Calculated properties

Compound & Case & Theory & Remark & E$_{TS}$(covered) − E$_{TS}$(clean), both relative to the gas phase [eV] \\
\hline
reaction MoCp(CO)2(NO)* → MoCp(CO)2* + NO* on Mo(110) precovered with 1.1 (Cp) per nm² & surface cell area 1.75 nm² & rev-vdW-DF2 & this method missed its lab check on clean surfaces' barriers; only an estimate, as no saddle converged; the clean surface's value is doubtful & -0.04 \\